DFT results

NaIr2Ga2 (#127) / DFT (r2SCAN) / interband ε2 (3 eV) 7.4 / interband ε2 (5 eV) 9.2
bromine pentafluoride (BrF5) (#36) / r2SCAN with spin–orbit coupling / valence spin splitting 5 meV / conduction spin splitting 56 meV / conduction spin splitting coefficient α 0.25 eV Å